DFT results

r2SCAN meta-GGA run on CuPt₃ (space group #123), (1 1 0) face, 9.7 Å film finished: density of states within about 0.2 eV of the Fermi level = 1.261 states/eV per atom
DFT (PBEsol) run on AlCuNiCo (space group #216), (1 1 0) face, 6.0 Å film finished: density of states within about 0.2 eV of the Fermi level = 0.998 states/eV per atom, spin polarisation near the Fermi level = -47.96 %, largest spin moment on one atom = 1.075 μB
DFT (PBEsol) run on NbW₂TiO₈ (space group #65), (0 1 0) face, 10.3 Å film finished: density of states within about 0.2 eV of the Fermi level = 0.583 states/eV per atom
DFT (PBEsol) run on Ni₃Rh (space group #194), (0001) face, 8.2 Å film (remark: doubtful) finished: density of states within about 0.2 eV of the Fermi level = 1.582 states/eV per atom
r²SCAN+D3(BJ)-ATM run on Pt2AuGa2 (space group P4/mbm), (100) surface, 7.4 Å film finished: density of states within about 0.2 eV of the Fermi level = 0.320 states/eV per atom
DFT-LDA run on TaHfSi (space group #129) finished: density of states within about 0.2 eV of the Fermi level = 0.411 states/eV per atom
HSE06+D3(BJ) run on W₂TaS₆ (space group #8) finished: density of states within about 0.2 eV of the Fermi level = 0.226 states/eV per atom
MS-PBEl run on Sr3Rh4Zn2 (space group C2/m), (110) surface, 8.0 Å film finished: density of states within about 0.2 eV of the Fermi level = 0.805 states/eV per atom
r²SCAN+SOC run on HfTaCN (space group R-3m) finished: density of states within about 0.2 eV of the Fermi level = 0.274 states/eV per atom
DFT (PBEsol) run on CoNb (space group #62), (0 0 1) face, 5.0 Å film finished: density of states within about 0.2 eV of the Fermi level = 0.942 states/eV per atom
DFT (PBEsol) run on Mo₆Ta (space group #139), (1 0 0) face, 7.9 Å film finished: density of states within about 0.2 eV of the Fermi level = 1.162 states/eV per atom
optB88-vdW run on Rh₄TiZr₃ (space group #123) finished: density of states within about 0.2 eV of the Fermi level = 1.106 states/eV per atom
BEEF-vdW run on MoW₂Nb₂ (space group #42) finished: density of states within about 0.2 eV of the Fermi level = 0.555 states/eV per atom
DFT (PBEsol) run on Sc₃SeS₂ (space group #71) finished: density of states within about 0.2 eV of the Fermi level = 0.527 states/eV per atom
HSE12 run on SnAgNi₂, (100) slab, about 9 Å thick ({0001} on the underlying hexagonal axes), with Sb for the outermost Sn finished: density of states within about 0.2 eV of the Fermi level = 0.357 states/eV per atom
rVV10 run on Sn₄TiSe₁₀ (space group #12), freestanding sheet, 1 layer finished: density of states within about 0.2 eV of the Fermi level = 0.197 states/eV per atom
vdW-DF3-opt2 run on Ti6CoSe2 (space group P-62m), (10-10) surface, 5.9 Å film finished: density of states within about 0.2 eV of the Fermi level = 1.420 states/eV per atom
DFT-LDA run on Ti₄CO₅ (space group #12) finished: density of states within about 0.2 eV of the Fermi level = 0.396 states/eV per atom
BEEF-vdW run on Ta2VRu5 (space group Pbam), (100) surface, 13.3 Å film finished: density of states within about 0.2 eV of the Fermi level = 0.706 states/eV per atom
r2SCAN meta-GGA run on Ga₃Co₂Mn (space group #123) finished: density of states within about 0.2 eV of the Fermi level = 0.397 states/eV per atom, spin polarisation near the Fermi level = -23.32 %, shear modulus (Hill average) = 68.55 GPa, Young's modulus (Hill average) = 178.4 GPa, elastic constant C11 = 231.7 GPa, elastic constant C12 = 107.2 GPa
HSE06 hybrid DFT run on NiCoBaP₂, (100) slab, about 8 Å thick, with Sr for the outermost Ba finished: density of states within about 0.2 eV of the Fermi level = 0.313 states/eV per atom
HSE06 hybrid DFT run on dicobalt nitride (space group #162) finished: density of states within about 0.2 eV of the Fermi level = 0.569 states/eV per atom
HSE06 hybrid DFT run on Zn₃Au₂Ni, (101) slab, about 9 Å thick (on the ordered crystal's own axes), with Ag for the outermost Au finished: density of states within about 0.2 eV of the Fermi level = 0.267 states/eV per atom
HSEsol run on RhCu4Al5, (110) film, about 9 Å thick ({310} on the underlying cubic axes) finished: density of states within about 0.2 eV of the Fermi level = 0.258 states/eV per atom
HSE06 hybrid DFT run on Mg3Y3Au2Ga (space group P-62m), (10-10) surface, 6.6 Å film finished: density of states within about 0.2 eV of the Fermi level = 0.802 states/eV per atom
DFT (PBEsol) run on ZnCuPt₂ (space group #166), (112̄0) face, 4.1 Å film finished: density of states within about 0.2 eV of the Fermi level = 0.966 states/eV per atom
HSE06 hybrid DFT run on Zr₃S (space group #63), (0 1 0) face, 15.0 Å film finished: density of states within about 0.2 eV of the Fermi level = 0.727 states/eV per atom
HSE06 hybrid DFT run on SnAu₂Mg₄ (space group #166), (0001) face, 7.7 Å film finished: density of states within about 0.2 eV of the Fermi level = 0.248 states/eV per atom
DFT (PBEsol) run on SnNb₅ (space group #65) finished: density of states within about 0.2 eV of the Fermi level = 0.869 states/eV per atom, shear modulus (Hill average) = 53.79 GPa, Young's modulus (Hill average) = 146.4 GPa, Poisson's ratio (Hill average) = 0.361, longitudinal speed of sound in a polycrystal = 5.248 km/s, transverse speed of sound in a polycrystal = 2.451 km/s
HSE06 hybrid DFT run on Au₆La (space group #15), (0 1 0) face, 7.8 Å film finished: density of states within about 0.2 eV of the Fermi level = 0.258 states/eV per atom
r2SCAN meta-GGA run on LaPt2SnP (space group P4/nmm) finished: density of states within about 0.2 eV of the Fermi level = 0.510 states/eV per atom
HISS run on Pt₆IrFe (space group #139) finished: density of states within about 0.2 eV of the Fermi level = 0.376 states/eV per atom, spin polarisation near the Fermi level = 7.04 %, largest spin moment on one atom = 3.881 μB